DFT results

According to r2SCAN+rVV10//rev-vdW-DF2, the elementary step SiH2I2* → SiHI2* + H* on NiSi2(111) (Si termination) with PF3 pre-adsorbed at 1.7 per nm² (1.15 nm² cell) (remark: the same calculation in rev-vdW-DF2 missed its lab check on clean surfaces' barriers; any barrier to entering the layer is left out) has a transition-state energy relative to the gas-phase reactant of -0.01 eV.

According to optB88-vdW//rev-vdW-DF2, the reaction H2O* → OH* + H* on Ru(0001) precovered with 1.3 DMBD per nm² (1.59 nm² cell, dmbd: 2,3-dimethylbutadiene) (remark: the same calculation in rev-vdW-DF2 missed its lab check on clean surfaces' barriers; any barrier to entering the layer is left out) has a transition-state energy relative to the gas-phase reactant of 0.20 eV.

At the RPBE//rev-vdW-DF2 level, the Mo3Si(110) surface reaction MoO2Cl2* → MoOCl2* + O* (Si-terminated slab, 8.9 at./nm² of preadsorbed Si) (1.35 nm² cell) shows a transition-state energy relative to the gas-phase reactant of -0.55 eV and a change in apparent activation energy relative to the clean surface, both measured from the gas phase of -0.13 eV.

At the RPBE//rev-vdW-DF2 level, the reaction Rh(acac)(cod)* → Rh(CH3C(O)CHC(CH2)O)(cod)* + H* on Rh(111) precovered with 11.4 Al per nm² (1.57 nm² cell, acac: acetylacetonate, cod: 1,5-cyclooctadiene) (remark: the layer has a lower arrangement that the search missed; the surface itself rearranges; the search may have missed a lower arrangement of the layer) shows a transition-state energy relative to the gas-phase reactant of -0.35 eV.

According to rev-vdW-DF2, the reaction SiH3Cl* → SiH2Cl* + H* on Si-terminated NbSi2(10-12) precovered with 3.9 N(CH3)2 per nm² (1.53 nm² cell) (remark: this method missed its lab check on clean surfaces' barriers; the layer rearranges into a higher form than its reference, and a lower one may exist; any barrier to entering the layer is left out) has a transition-state energy relative to the gas-phase reactant of -0.19 eV.

At the rev-vdW-DF2 level, the reaction Ir(EtCp)(cod)* → Ir(cod)* + (EtCp)* on Ir(211) precovered with 7.7 NH per nm² (1.82 nm² cell, cod: 1,5-cyclooctadiene) (remark: this method missed its lab check on clean surfaces' barriers; the saddle has no imaginary mode on a rigid slab; any barrier to entering the layer is left out; DFT didn't follow the whole path) shows a transition-state energy relative to the gas-phase reactant of 0.11 eV.

At the r2SCAN+rVV10//rev-vdW-DF2 level, the reaction Co(Me-amd)2* → Co(CH3NC(CH2)NCH3)(Me-amd)* + H* on Si-terminated CoSi2(111) precovered with 2.7 N(CH3)2 per nm² (1.49 nm² cell, Me-amd: N,N'-dimethylacetamidinate) (remark: the same calculation in rev-vdW-DF2 missed its lab check on clean surfaces' barriers; may be bound too weakly, as this method favours another spin) shows a transition-state energy relative to the gas-phase reactant of -2.43 eV and a change in apparent activation energy relative to the clean surface, both measured from the gas phase of 1.22 eV.

At the r2SCAN+rVV10//rev-vdW-DF2 level, the reaction NiCp(NO)* → Ni(Cp)* + NO* on Ni/Si-terminated NiSi(111) precovered with 2.6 Si per nm² (1.16 nm² cell) (remark: the same calculation in rev-vdW-DF2 missed its lab check on clean surfaces' barriers) shows a transition-state energy relative to the gas-phase reactant of -2.11 eV and a change in apparent activation energy relative to the clean surface, both measured from the gas phase of 0.80 eV.

According to RPBE//rev-vdW-DF2, the reaction ScCp3* → ScCp2* + (Cp)* on Sc/Si-terminated ScSi(010) (axes c < a < b) (remark: only an estimate, as no saddle converged; the top lies below the separated reactants or products) has a transition-state energy relative to the gas-phase reactant of -0.17 eV.

At the r2SCAN+rVV10//rev-vdW-DF2 level, SiH2I2(ads) → SiH2I(ads) + I(ads) on tetragonal WSi2(112) (Si termination, Si precoverage 14.5 nm⁻²) (1.24 nm² cell) (remark: the same calculation in rev-vdW-DF2 missed its lab check on clean surfaces' barriers; the barrier may be far too high, as the path may not begin at the reactant's lowest pose; the search may have missed a lower arrangement of the layer) shows a transition-state energy relative to the gas-phase reactant of -0.45 eV and a change in apparent activation energy relative to the clean surface, both measured from the gas phase of -0.02 eV.

According to rev-vdW-DF2, the reaction AlH3(N(CH3)3)* → AlH2(N(CH3)3)* + H* on Al/Sc-terminated Al3Sc(111) precovered with 2.5 (MeCp) per nm² (2.03 nm² cell) (remark: this method missed its lab check on clean surfaces' barriers; the surface itself rearranges; may include a further rebuilding of the surface) has a transition-state energy relative to the gas-phase reactant of -0.58 eV.

At the optB88-vdW//rev-vdW-DF2 level, the reaction SiH2I2* → SiH2I* + I* on Si-terminated PtSi(011) (axes b < a < c) precovered with 6.3 I per nm² (1.58 nm² cell) (remark: the same calculation in rev-vdW-DF2 missed its lab check on clean surfaces' barriers; the barrier may be too high, as the path starts above the reactants' lowest state; the layer rearranges into a higher form than its reference, and a lower one may exist) shows a transition-state energy relative to the gas-phase reactant of 1.22 eV.